Computed values

MACE-MPA-0 (machine-learned potential) gives OsNbLi₂N₆ [R3̄] a lowest ω_opt(Γ) (< 0 if imaginary) of -179.0 cm^-1. DFT-PBE predicts that Cd2STe [P-4m2] (+1.5% biaxial strain in the (110) plane) has a lowest ω_opt(Γ) (< 0 if imaginary) of 41.20 cm^-1. DFT-PBEsol gives anti-CdCl2-type Cs2O [R-3m] (-2.25% biaxial strain in the (0001) plane) a lowest ω_opt(Γ) (< 0 if imaginary) of 50.76 cm^-1. DFT-PBE gives Be12Pt [I4/mmm] a lowest ω_opt(Γ) (< 0 if imaginary) of 104.5 cm^-1. GFN1-xTB (tight binding) predicts that NbWS4 [P-6m2] (+4.5% biaxial strain in the (0001) plane) has a lowest ω_opt(Γ) (< 0 if imaginary) of 11.99 cm^-1. MACE-MPA-0 (machine-learned potential) gives Ni₈PtMn₃ [C2/m] a lowest ω_opt(Γ) (< 0 if imaginary) of 102.2 cm^-1. MACE-MPA-0 (machine-learned potential) gives Nb₃HfO₈ [Cmmm] a lowest ω_opt(Γ) (< 0 if imaginary) of 75.44 cm^-1. PET-MAD-S 1.6+D3(BJ) (machine-learned potential) predicts that W4Se5Te3 [Cm] has a lowest ω_opt(Γ) (< 0 if imaginary) of 16.54 cm^-1. RPBE predicts that SiO₂ [I4₁/amd] (-2.4% [100] uniaxial strain) has a lowest ω_opt(Γ) (< 0 if imaginary) of 324.0 cm^-1. PET-OMat-S (machine-learned potential) predicts that CaLiP [P6̄2m] has a lowest ω_opt(Γ) (< 0 if imaginary) of 147.2 cm^-1. PET-OMAD-S (machine-learned potential) gives wurtzite CdSe [P6₃mc] (+2.4% (0001) biaxial strain, out-of-plane dimension fixed) a lowest ω_opt(Γ) (< 0 if imaginary) of 36.09 cm^-1. DFT (LDA) gives O3-type NaCrS2 [R-3m] a lowest ω_opt(Γ) (< 0 if imaginary) of 154.2 cm^-1.